Simulation summary

With G0W0@ωB97X-D3(BJ)//ωB97X-D3(BJ), we obtain for gaseous InMe3(thf) (name: trimethyl(tetrahydrofuran)indium) a binding energy of occupied level 1, counted from the highest, with levels of like energy grouped of 8.7 eV.

With G0W0@ωB97X-D3(BJ)//ωB97X-D3(BJ), we obtain for gaseous GeH3(NEtMe) (name: (ethylmethylamino)germane) a binding energy of occupied level 1, counted from the highest, with levels of like energy grouped of 8.6 eV, a binding energy of occupied level 2, counted from the highest, with levels of like energy grouped of 11.6 eV, a binding energy of occupied level 3, counted from the highest, with levels of like energy grouped of 12.2 eV, a binding energy of occupied level 4, counted from the highest, with levels of like energy grouped of 12.6 eV, a binding energy of occupied level 5, counted from the highest, with levels of like energy grouped of 13.1 eV and a binding energy of occupied level 6, counted from the highest, with levels of like energy grouped of 14.0 eV.

Calculations on gaseous MnCp(CO)(NCMe) (name: (acetonitrile)(carbonyl)(cyclopentadienyl)manganese) with G0W0@ωB97X-D3(BJ)//ωB97X-D3(BJ) (remark: not checked against measurements; a ground state's spin is unsure) yield a binding energy of occupied level 1, counted from the highest, with levels of like energy grouped of 5.8 eV, a binding energy of occupied level 2, counted from the highest, with levels of like energy grouped of 6.3 eV, a binding energy of occupied level 3, counted from the highest, with levels of like energy grouped of 7.1 eV, a binding energy of occupied level 4, counted from the highest, with levels of like energy grouped of 7.4 eV, a binding energy of occupied level 5, counted from the highest, with levels of like energy grouped of 8.5 eV and a binding energy of occupied level 6, counted from the highest, with levels of like energy grouped of 8.6 eV.

Calculations on gaseous CH4 (name: methane) with G0W0@ωB97X-D3(BJ)//ωB97X-D3(BJ) yield a binding energy of occupied level 1, counted from the highest, with levels of like energy grouped of 14.4 eV.

With G0W0@ωB97X-D3(BJ)//ωB97X-D3(BJ), we obtain for gaseous CoOI2 (name: diiodooxocobalt) (remark: not checked against measurements; a ground state's spin is unsure) a binding energy of occupied level 1, counted from the highest, with levels of like energy grouped of 9.2 eV, a binding energy of occupied level 2, counted from the highest, with levels of like energy grouped of 9.7 eV, a binding energy of occupied level 3, counted from the highest, with levels of like energy grouped of 10.1 eV, a binding energy of occupied level 4, counted from the highest, with levels of like energy grouped of 10.1 eV, a binding energy of occupied level 5, counted from the highest, with levels of like energy grouped of 10.5 eV and a binding energy of occupied level 6, counted from the highest, with levels of like energy grouped of 10.6 eV.

Calculations on gaseous SiBr2I2 (name: dibromodiiodosilane) with G0W0@ωB97X-D3(BJ)//ωB97X-D3(BJ) yield a binding energy of occupied level 1, counted from the highest, with levels of like energy grouped of 10.0 eV, a binding energy of occupied level 2, counted from the highest, with levels of like energy grouped of 10.3 eV, a binding energy of occupied level 3, counted from the highest, with levels of like energy grouped of 10.7 eV, a binding energy of occupied level 4, counted from the highest, with levels of like energy grouped of 11.1 eV, a binding energy of occupied level 5, counted from the highest, with levels of like energy grouped of 11.6 eV and a binding energy of occupied level 6, counted from the highest, with levels of like energy grouped of 13.2 eV.

With G0W0@ωB97X-D3(BJ)//ωB97X-D3(BJ), we obtain for gaseous ZnCl2(C2H4) (name: dichloro(ethylene)zinc) a binding energy of occupied level 1, counted from the highest, with levels of like energy grouped of 11.0 eV.

With G0W0@ωB97X-D3(BJ)//ωB97X-D3(BJ), we obtain for gaseous CHBrI2 (name: bromodiiodomethane) a binding energy of occupied level 1, counted from the highest, with levels of like energy grouped of 9.5 eV, a binding energy of occupied level 2, counted from the highest, with levels of like energy grouped of 10.0 eV, a binding energy of occupied level 3, counted from the highest, with levels of like energy grouped of 10.3 eV, a binding energy of occupied level 4, counted from the highest, with levels of like energy grouped of 11.0 eV, a binding energy of occupied level 5, counted from the highest, with levels of like energy grouped of 13.7 eV and a binding energy of occupied level 6, counted from the highest, with levels of like energy grouped of 14.0 eV.

With G0W0@ωB97X-D3(BJ)//ωB97X-D3(BJ), we obtain for gaseous RhCl3 (name: rhodium trichloride) (remark: not checked against measurements; a ground state's spin is unsure) a binding energy of occupied level 1, counted from the highest, with levels of like energy grouped of 10.3 eV, a binding energy of occupied level 2, counted from the highest, with levels of like energy grouped of 10.5 eV, a binding energy of occupied level 3, counted from the highest, with levels of like energy grouped of 11.6 eV, a binding energy of occupied level 4, counted from the highest, with levels of like energy grouped of 12.2 eV, a binding energy of occupied level 5, counted from the highest, with levels of like energy grouped of 13.2 eV and a binding energy of occupied level 6, counted from the highest, with levels of like energy grouped of 13.9 eV.

Calculations on gaseous BBr3(PMe3) (name: tribromo(trimethylphosphine)boron) with G0W0@ωB97X-D3(BJ)//ωB97X-D3(BJ) yield a binding energy of occupied level 1, counted from the highest, with levels of like energy grouped of 9.4 eV, a binding energy of occupied level 2, counted from the highest, with levels of like energy grouped of 9.8 eV, a binding energy of occupied level 3, counted from the highest, with levels of like energy grouped of 10.4 eV, a binding energy of occupied level 4, counted from the highest, with levels of like energy grouped of 12.5 eV, a binding energy of occupied level 5, counted from the highest, with levels of like energy grouped of 13.4 eV and a binding energy of occupied level 6, counted from the highest, with levels of like energy grouped of 14.8 eV.

With G0W0@ωB97X-D3(BJ)//ωB97X-D3(BJ), we obtain for gaseous CoBr (name: cobalt monobromide) (remark: not checked against measurements) a binding energy of occupied level 1, counted from the highest, with levels of like energy grouped of 8.2 eV, a binding energy of occupied level 2, counted from the highest, with levels of like energy grouped of 8.8 eV, a binding energy of occupied level 3, counted from the highest, with levels of like energy grouped of 9.5 eV, a binding energy of occupied level 4, counted from the highest, with levels of like energy grouped of 9.5 eV, a binding energy of occupied level 5, counted from the highest, with levels of like energy grouped of 10.1 eV and a binding energy of occupied level 6, counted from the highest, with levels of like energy grouped of 10.6 eV.

With G0W0@ωB97X-D3(BJ)//ωB97X-D3(BJ), we obtain for gaseous GeF4(NCMe) (name: (acetonitrile)tetrafluorogermanium) a binding energy of occupied level 1, counted from the highest, with levels of like energy grouped of 14.0 eV, a binding energy of occupied level 2, counted from the highest, with levels of like energy grouped of 14.3 eV, a binding energy of occupied level 3, counted from the highest, with levels of like energy grouped of 14.4 eV, a binding energy of occupied level 4, counted from the highest, with levels of like energy grouped of 15.0 eV, a binding energy of occupied level 5, counted from the highest, with levels of like energy grouped of 15.3 eV and a binding energy of occupied level 6, counted from the highest, with levels of like energy grouped of 15.6 eV.

With G0W0@ωB97X-D3(BJ)//ωB97X-D3(BJ), we obtain for gaseous AlH2Me (name: dihydrido(methyl)aluminium) a binding energy of occupied level 1, counted from the highest, with levels of like energy grouped of 10.8 eV.

With G0W0@ωB97X-D3(BJ)//ωB97X-D3(BJ), we obtain for gaseous GeMe(OH) (name: hydroxo(methyl)germanium) a binding energy of occupied level 1, counted from the highest, with levels of like energy grouped of 8.8 eV, a binding energy of occupied level 2, counted from the highest, with levels of like energy grouped of 11.9 eV, a binding energy of occupied level 3, counted from the highest, with levels of like energy grouped of 12.2 eV, a binding energy of occupied level 4, counted from the highest, with levels of like energy grouped of 13.9 eV, a binding energy of occupied level 5, counted from the highest, with levels of like energy grouped of 14.1 eV and a binding energy of occupied level 6, counted from the highest, with levels of like energy grouped of 14.7 eV.

With G0W0@ωB97X-D3(BJ)//ωB97X-D3(BJ), we obtain for gaseous Y(OEt)3 (name: triethoxoyttrium) (remark: not checked against measurements) a binding energy of occupied level 1, counted from the highest, with levels of like energy grouped of 9.6 eV, a binding energy of occupied level 2, counted from the highest, with levels of like energy grouped of 9.9 eV, a binding energy of occupied level 3, counted from the highest, with levels of like energy grouped of 13.0 eV, a binding energy of occupied level 4, counted from the highest, with levels of like energy grouped of 13.2 eV, a binding energy of occupied level 5, counted from the highest, with levels of like energy grouped of 13.7 eV and a binding energy of occupied level 6, counted from the highest, with levels of like energy grouped of 13.9 eV.

With G0W0@ωB97X-D3(BJ)//ωB97X-D3(BJ), we obtain for gaseous AlMe2(NC4H8) (name: dimethyl(pyrrolidino)aluminium) a binding energy of occupied level 1, counted from the highest, with levels of like energy grouped of 8.4 eV.